Calculated properties

tetragonal Ca<sub>2</sub>YbSbBr<sub>3</sub> [P4/mmm, #123] / r²SCAN+rVV10 / DOS effective mass m<sub>d</sub>* of the conduction band 0.83 m₀ / N<sub>c</sub> at 300 K 1.9e+19 cm^-3 / CB1–CB2 separation 0.00 eV / effective mass of holes 26 m₀ / valence-band density-of-states effective mass 19 m₀ / effective DOS N<sub>v</sub> (T = 300 K) 2.1e+21 cm^-3
monoclinic AgGaTe<sub>2</sub> (silver gallium ditelluride) [P2<sub>1</sub>/c, #14] / r²SCAN+rVV10 / DOS effective mass m<sub>d</sub>* of the conduction band 0.10 m₀ / N<sub>c</sub> at 300 K 8.4e+17 cm^-3 / CB1–CB2 separation 0.15 eV / effective mass of holes 1.1 m₀ / valence-band density-of-states effective mass 1.3 m₀ / effective DOS N<sub>v</sub> (T = 300 K) 3.7e+19 cm^-3
monoclinic Mn<sub>2</sub>Ti<sub>3</sub>O<sub>8</sub> [C2/m, #12] / r²SCAN+U / DOS effective mass m<sub>d</sub>* of the conduction band 3.8 m₀ / N<sub>c</sub> at 300 K 1.9e+20 cm^-3 / energy distance to the next-lowest conduction band with the same spin orientation 0.00 eV / effective mass of holes 4.7 m₀ / valence-band density-of-states effective mass 4.9 m₀ / effective DOS N<sub>v</sub> (T = 300 K) 2.7e+20 cm^-3
Na4CoIr3S8 [R-3m] / r2SCAN / DOS effective mass m<sub>d</sub>* of the conduction band 1.7 m₀ / N<sub>c</sub> at 300 K 5.8e+19 cm^-3 / CB1–CB2 separation 0.51 eV / effective mass of holes 1.5 m₀ / valence-band density-of-states effective mass 5.1 m₀ / effective DOS N<sub>v</sub> (T = 300 K) 2.9e+20 cm^-3
orthorhombic dibarium silicate / r2SCAN / DOS effective mass m<sub>d</sub>* of the conduction band 0.74 m₀ / N<sub>c</sub> at 300 K 1.6e+19 cm^-3 / CB1–CB2 separation 0.17 eV / effective mass of holes 3.9 m₀ / valence-band density-of-states effective mass 9.3 m₀ / effective DOS N<sub>v</sub> (T = 300 K) 7.2e+20 cm^-3
hexagonal Rb<sub>6</sub>MoP<sub>4</sub> [P6<sub>3</sub>mc, #186] / r²SCAN+rVV10 / DOS effective mass m<sub>d</sub>* of the conduction band 3.0 m₀ / N<sub>c</sub> at 300 K 1.3e+20 cm^-3 / CB1–CB2 separation 0.28 eV / effective mass of holes 1.9 m₀ / valence-band density-of-states effective mass 1.8 m₀ / effective DOS N<sub>v</sub> (T = 300 K) 6.3e+19 cm^-3
K2ZrGe2O7 [C2/c] / r2SCAN / DOS effective mass m<sub>d</sub>* of the conduction band 0.51 m₀ / N<sub>c</sub> at 300 K 9.2e+18 cm^-3 / CB1–CB2 separation 0.35 eV / effective mass of holes 4.9 m₀ / valence-band density-of-states effective mass 6.1 m₀ / effective DOS N<sub>v</sub> (T = 300 K) 3.8e+20 cm^-3
rhombohedral MnTiO<sub>3</sub> (manganese metatitanate) [R-3c, #167] / r²SCAN+U / DOS effective mass m<sub>d</sub>* of the conduction band 4.9 m₀ / N<sub>c</sub> at 300 K 2.7e+20 cm^-3 / energy distance to the next-lowest conduction band with the same spin orientation 0.00 eV / effective mass of holes 6.3 m₀ / valence-band density-of-states effective mass 8.3 m₀ / effective DOS N<sub>v</sub> (T = 300 K) 6e+20 cm^-3
cubic Cs<sub>2</sub>LiCmAt<sub>6</sub> [Fm-3m, #225] / r²SCAN+rVV10 / DOS effective mass m<sub>d</sub>* of the conduction band 19 m₀ / N<sub>c</sub> at 300 K 2.1e+21 cm^-3 / energy distance to the next-lowest conduction band with the same spin orientation 0.08 eV / effective mass of holes 1.1 m₀ / valence-band density-of-states effective mass 4.1 m₀ / effective DOS N<sub>v</sub> (T = 300 K) 2.1e+20 cm^-3
tetragonal CaIn<sub>2</sub>Se<sub>4</sub> [I422, #97] / r²SCAN+rVV10 / DOS effective mass m<sub>d</sub>* of the conduction band 0.84 m₀ / N<sub>c</sub> at 300 K 1.9e+19 cm^-3 / CB1–CB2 separation 1.35 eV / effective mass of holes 0.74 m₀ / valence-band density-of-states effective mass 2.1 m₀ / effective DOS N<sub>v</sub> (T = 300 K) 7.6e+19 cm^-3
SrAcVO4 [I4mm] / r²SCAN+U / DOS effective mass m<sub>d</sub>* of the conduction band 2.3 m₀ / N<sub>c</sub> at 300 K 8.9e+19 cm^-3 / energy distance to the next-lowest conduction band with the same spin orientation 1.06 eV / effective mass of holes 11 m₀ / valence-band density-of-states effective mass 11 m₀ / effective DOS N<sub>v</sub> (T = 300 K) 9.7e+20 cm^-3
monoclinic Li<sub>3</sub>PaS<sub>4</sub> [P2/c, #13] / r2SCAN / DOS effective mass m<sub>d</sub>* of the conduction band 19 m₀ / N<sub>c</sub> at 300 K 2e+21 cm^-3 / CB1–CB2 separation 0.00 eV / effective mass of holes 1.5 m₀ / valence-band density-of-states effective mass 3.6 m₀ / effective DOS N<sub>v</sub> (T = 300 K) 1.7e+20 cm^-3
monoclinic Fe<sub>2</sub>InCl<sub>8</sub> [Cm, #8] / r²SCAN+U+rVV10 / DOS effective mass m<sub>d</sub>* of the conduction band 5.7 m₀ / N<sub>c</sub> at 300 K 3.4e+20 cm^-3 / energy distance to the next-lowest conduction band with the same spin orientation 0.03 eV / energy separation to the opposite-spin conduction band minimum 1.62 eV / effective mass of holes 9.2 m₀ / valence-band density-of-states effective mass 7.4 m₀
ZrTi2O6 [Cm] / r2SCAN / DOS effective mass m<sub>d</sub>* of the conduction band 3.5 m₀ / N<sub>c</sub> at 300 K 1.7e+20 cm^-3 / CB1–CB2 separation 0.44 eV / effective mass of holes 3.9 m₀ / valence-band density-of-states effective mass 5.5 m₀ / effective DOS N<sub>v</sub> (T = 300 K) 3.3e+20 cm^-3
CsYBe2Br8 [R-3] / r²SCAN+rVV10 / DOS effective mass m<sub>d</sub>* of the conduction band 8.3 m₀ / N<sub>c</sub> at 300 K 6e+20 cm^-3 / CB1–CB2 separation 0.01 eV / effective mass of holes 6.2 m₀ / valence-band density-of-states effective mass 9.9 m₀ / effective DOS N<sub>v</sub> (T = 300 K) 7.8e+20 cm^-3
K4(O2)6Br [Im-3] / r2SCAN / DOS effective mass m<sub>d</sub>* of the conduction band 2.1 m₀ / N<sub>c</sub> at 300 K 7.9e+19 cm^-3 / energy distance to the next-lowest conduction band with the same spin orientation 0.10 eV / energy separation to the opposite-spin conduction band minimum 0.09 eV / effective mass of holes 5.9 m₀ / valence-band density-of-states effective mass 4.9 m₀
orthorhombic RaSbO<sub>2</sub>Br [Cmcm, #63] / r2SCAN / DOS effective mass m<sub>d</sub>* of the conduction band 1.3 m₀ / N<sub>c</sub> at 300 K 3.8e+19 cm^-3 / CB1–CB2 separation 1.10 eV / effective mass of holes 3.2 m₀ / valence-band density-of-states effective mass 5.3 m₀ / effective DOS N<sub>v</sub> (T = 300 K) 3e+20 cm^-3
monoclinic CaPdF<sub>4</sub> [P2<sub>1</sub>/c, #14] / r2SCAN / DOS effective mass m<sub>d</sub>* of the conduction band 12 m₀ / N<sub>c</sub> at 300 K 1.1e+21 cm^-3 / energy distance to the next-lowest conduction band with the same spin orientation 0.14 eV / effective mass of holes 6.1 m₀ / valence-band density-of-states effective mass 6.9 m₀ / effective DOS N<sub>v</sub> (T = 300 K) 4.6e+20 cm^-3
monoclinic Na<sub>2</sub>MoF<sub>5</sub> [C2/c, #15] / r²SCAN+U / DOS effective mass m<sub>d</sub>* of the conduction band 2.8 m₀ / N<sub>c</sub> at 300 K 1.2e+20 cm^-3 / energy distance to the next-lowest conduction band with the same spin orientation 0.52 eV / energy separation to the opposite-spin conduction band minimum 0.41 eV / effective mass of holes 18 m₀ / valence-band density-of-states effective mass 11 m₀
rhombohedral RbSb(AsO<sub>4</sub>)<sub>2</sub> [R-3, #148] / r2SCAN / DOS effective mass m<sub>d</sub>* of the conduction band 0.63 m₀ / N<sub>c</sub> at 300 K 1.2e+19 cm^-3 / CB1–CB2 separation 2.20 eV / effective mass of holes 4.2 m₀ / valence-band density-of-states effective mass 7.1 m₀ / effective DOS N<sub>v</sub> (T = 300 K) 4.8e+20 cm^-3
monoclinic AgMo<sub>2</sub>O<sub>2</sub>(PO<sub>4</sub>)(P<sub>2</sub>O<sub>7</sub>) [P2<sub>1</sub>/c, #14] / r²SCAN+U / DOS effective mass m<sub>d</sub>* of the conduction band 6.5 m₀ / N<sub>c</sub> at 300 K 4.2e+20 cm^-3 / energy distance to the next-lowest conduction band with the same spin orientation 0.00 eV / energy separation to the opposite-spin conduction band minimum 0.10 eV / effective mass of holes 3.7 m₀ / valence-band density-of-states effective mass 3.6 m₀
Li3Ba2TaN4 [C2/c] / r2SCAN / DOS effective mass m<sub>d</sub>* of the conduction band 3.0 m₀ / N<sub>c</sub> at 300 K 1.3e+20 cm^-3 / CB1–CB2 separation 0.05 eV / effective mass of holes 2.6 m₀ / valence-band density-of-states effective mass 6.1 m₀ / effective DOS N<sub>v</sub> (T = 300 K) 3.8e+20 cm^-3
tetragonal ordered ZnGe<sub>0.5</sub>Si<sub>0.5</sub>N<sub>2</sub> [I-42m, #121] / r2SCAN / DOS effective mass m<sub>d</sub>* of the conduction band 0.27 m₀ / N<sub>c</sub> at 300 K 3.5e+18 cm^-3 / CB1–CB2 separation 1.64 eV / effective mass of holes 1.5 m₀ / valence-band density-of-states effective mass 3.9 m₀ / effective DOS N<sub>v</sub> (T = 300 K) 1.9e+20 cm^-3
InCrVCl6 [P312] / r²SCAN+U+rVV10 / DOS effective mass m<sub>d</sub>* of the conduction band 2.8 m₀ / N<sub>c</sub> at 300 K 1.2e+20 cm^-3 / energy distance to the next-lowest conduction band with the same spin orientation 0.09 eV / energy separation to the opposite-spin conduction band minimum 1.42 eV / effective mass of holes 1.7 m₀ / valence-band density-of-states effective mass 1.9 m₀